DFT results

Within DFT (r2SCAN), an O atom (bonded to 2 In and 1 Zn; to 3 In and 1 Zn without the defect; 2.78 Å from the defect) at interstitial H (charge -1; as H on metal; nearest metals In at 1.8 Å, In at 1.9 Å, Ga at 3.1 Å, Ga at 3.2 Å and Zn at 3.4 Å) in am-InGaZnO₄ (remark: not checked against measurements; a learned potential made the glass; usually not the lowest form at this charge; includes a lasting rearrangement of the glass; without the cell's charged background, about 0.2 eV higher per unit of positive charge; with the core hole its sign may differ) is found to have an initial-state O 1s binding-energy shift (relative to its element's mean in the defect-free film) of -0.31 eV and an initial-state O 1s binding-energy shift (relative to the same atom without the defect) of -0.10 eV.
An O atom (bonded to 3 In and 1 Zn; 3.10 Å from the defect) at an O vacancy holding one H (charge -1; as H on metal; the missing O was bonded to 1 In, 1 Ga and 2 Zn; nearest metals Zn at 1.6 Å, In at 2.0 Å, In at 2.2 Å, Zn at 2.3 Å and Ga at 3.0 Å) in amorphous In-Ga-Zn oxide (In:Ga:Zn = 4:2:3) was studied in DFT (r2SCAN) (remark: not checked against measurements; a learned potential made the glass; it may ionize in a larger cell; metals trap two of the electrons, and in HSE06 such forms are almost never as stable as charge +1; without the cell's charged background, about 0.2 eV higher per unit of positive charge; with the core hole its sign may differ), where its initial-state O 1s binding-energy shift (relative to its element's mean in the defect-free film) equals -0.04 eV and its initial-state O 1s binding-energy shift (relative to the same atom without the defect) equals -0.19 eV.
An O atom (bonded to 3 Ga; 2.44 Å from the defect) at interstitial H (charge -1; as a hydroxyl; nearest metals Ga at 2.5 Å, Ga at 2.6 Å, Ga at 2.6 Å, Ga at 2.7 Å and Ga at 3.0 Å) in am-Ga₂O₃ was studied in DFT (r2SCAN) (remark: not checked against measurements; a learned potential made the glass; metals trap two of the electrons, and in HSE06 such forms are almost never as stable as charge +1; without the cell's charged background, about 0.2 eV higher per unit of positive charge; with the core hole its sign may differ), where its initial-state O 1s binding-energy shift (relative to its element's mean in the defect-free film) equals -1.02 eV and its initial-state O 1s binding-energy shift (relative to the same atom without the defect) equals -0.50 eV.
Within DFT (r2SCAN), an O atom (bonded to 1 In and 3 Zn; 3.46 Å from the defect) at interstitial H (charge -1; as a hydroxyl; nearest metals In at 2.3 Å, In at 2.7 Å, Zn at 2.8 Å, In at 2.8 Å and Zn at 3.0 Å) in indium zinc oxide (amorphous, 1 In per 1 Zn) (remark: not checked against measurements; a learned potential made the glass; it may ionize in a larger cell; metals trap two of the electrons, and in HSE06 such forms are almost never as stable as charge +1; includes a lasting rearrangement of the glass; without the cell's charged background, about 0.2 eV higher per unit of positive charge; with the core hole its sign may differ) is found to have an initial-state O 1s binding-energy shift (relative to its element's mean in the defect-free film) of 0.05 eV and an initial-state O 1s binding-energy shift (relative to the same atom without the defect) of 0.29 eV.
An O atom (bonded to 3 Ga and 1 Zn; to 2 Ga and 1 Zn without the defect; 2.48 Å from the defect) at an O vacancy holding two H (charge 0; as two H on metals; the missing O was bonded to 1 In, 1 Ga and 2 Zn; nearest metals In at 1.9 Å, Ga at 2.0 Å, Zn at 2.1 Å, Zn at 2.2 Å and Zn at 3.6 Å) in a-InGaZnO (In:Ga:Zn = 2:1:1) was studied in DFT (r2SCAN) (remark: not checked against measurements; a learned potential made the glass; with the core hole its sign may differ), where its initial-state O 1s binding-energy shift (relative to its element's mean in the defect-free film) equals 0.75 eV and its initial-state O 1s binding-energy shift (relative to the same atom without the defect) equals 0.17 eV.
An O atom (bonded to 1 In, 1 Ga and 1 Zn; 2.75 Å from the defect) at an O vacancy holding two H (charge +2; as one H on metal and a hydroxyl; the missing O was bonded to 1 In, 1 Ga and 2 Zn; nearest metals In at 2.0 Å, Zn at 2.2 Å, Zn at 2.4 Å, Ga at 2.6 Å and Zn at 3.5 Å) in a-InGaZnO (In:Ga:Zn = 1:1:2) was studied in DFT (r2SCAN) (remark: not checked against measurements; a learned potential made the glass; includes a lasting rearrangement of the glass; without the cell's charged background, about 0.2 eV higher per unit of positive charge; with the core hole its sign may differ), where its initial-state O 1s binding-energy shift (relative to its element's mean in the defect-free film) equals 0.00 eV and its initial-state O 1s binding-energy shift (relative to the same atom without the defect) equals 0.26 eV.
An O atom (bonded to 1 Ga and 3 Zn; 2.85 Å from the defect) at an O vacancy (charge 0; the missing O was bonded to 1 In, 2 Ga and 1 Zn; nearest metals Ga at 1.7 Å, Ga at 1.7 Å, Zn at 1.8 Å, In at 2.7 Å and Ga at 3.2 Å) in a-InGaZnO (In:Ga:Zn = 1:3:6) was studied in DFT (r2SCAN) (remark: not checked against measurements; a learned potential made the glass; with the core hole its sign may differ), where its initial-state O 1s binding-energy shift (relative to its element's mean in the defect-free film) equals 0.57 eV and its initial-state O 1s binding-energy shift (relative to the same atom without the defect) equals 0.04 eV.
An O atom (bonded to 2 In and 1 Ga; 3.26 Å from the defect) at an O vacancy holding one H (charge +1; as H on metal; the missing O was bonded to 2 In and 1 Ga; nearest metals Ga at 1.7 Å, In at 2.1 Å, In at 2.8 Å, Ga at 3.1 Å and Ga at 3.2 Å) in indium gallium oxide (amorphous, 1 In per 1 Ga) was studied in DFT (r2SCAN) (remark: not checked against measurements; a learned potential made the glass; without the cell's charged background, about 0.2 eV higher per unit of positive charge; with the core hole its sign may differ), where its initial-state O 1s binding-energy shift (relative to its element's mean in the defect-free film) equals 0.02 eV and its initial-state O 1s binding-energy shift (relative to the same atom without the defect) equals 0.05 eV.